Computed values

orthorhombic BiYTe<sub>3</sub> in Fddd, orthorhombic, temperature: 300 by r2SCAN -> lattice thermal conductivity along the c axis at 300 K (BTE, r2SCAN) 1.06 W m-1 K-1
Sc3SnB in Pm-3m, (310) surface by r2SCAN -> electron work function 3.31 eV
CaTiO3 in R-3c by HSE06 -> theoretical VBM–CBM gap 3.92 eV; vs observed: CaTiO3 (orthorhombic, Pnma): band gap 3.6 eV
PtGeSe in P213, (201) surface by r²SCAN+rVV10 -> E<sub>surf</sub> 1.47 J/m^2
tetragonal Cu<sub>6</sub>AsSe in P4mm, tetragonal, spin-orbit: if heavy by r2SCAN -> phonon contribution to the resistivity at T = 300 K along the best-conducting axis 22.51 μΩ cm, ratio of the largest to the smallest principal resistivity 2.09, ρ<sub>ph</sub>(77 K) from Ziman's formula (r2SCAN, with any SOC correction) 5.39 μΩ cm, temperature coefficient of the phonon-limited resistivity at 300 K (r2SCAN, with any spin-orbit correction) 0.348 % per K, Drude momentum relaxation time of electrons at 300 K in r2SCAN, with any spin-orbit coupling correction included 8.4 fs, ħω_p (r2SCAN, incl. any SOC correction) 4.63 eV
cubic Ni<sub>7</sub>O<sub>8</sub> (211) in Fm-3m, cubic by r2SCAN -> ionisation energy 5.13 eV
tetragonal AlGa<sub>2</sub>Sc in P4/mmm, tetragonal, spin-orbit: if heavy by r2SCAN -> minimum over directions of the phonon-limited resistivity ρ at 300 K (r2SCAN, with SOC correction if any) 10.49 μΩ cm, r2SCAN electrical resistivity anisotropy ratio (max/min, including any SOC correction) 1.02, ρ<sub>ph</sub>(77 K) from Ziman's formula (r2SCAN, with any SOC correction) 1.36 μΩ cm, temperature coefficient of the phonon-limited resistivity at 300 K (r2SCAN, with any spin-orbit correction) 0.376 % per K, Drude momentum relaxation time of electrons at 300 K in r2SCAN, with any spin-orbit coupling correction included 11.1 fs, ħω_p (r2SCAN, incl. any SOC correction) 6.47 eV
Cd2In3GaGe2N8 in P1 by r2SCAN -> magnetic moment 0.00 μB per atom
orthorhombic AlZnON in Pmm2, orthorhombic by r2SCAN -> K<sub>0</sub> 172 GPa
cubic Nd<sub>3</sub>CaTe<sub>4</sub> in Pm-3m, cubic by r2SCAN -> mean atomic volume 32.2 Å3/atom
orthorhombic Ga<sub>2</sub>BaSi<sub>4</sub> in Fddd, orthorhombic by r2SCAN -> mean atomic volume 22.3 Å3/atom
monoclinic Bi<sub>2</sub>TlSbTe<sub>2</sub>I<sub>6</sub> (101) in C2, monoclinic by r²SCAN+rVV10 -> E<sub>surf</sub> 0.20 J/m^2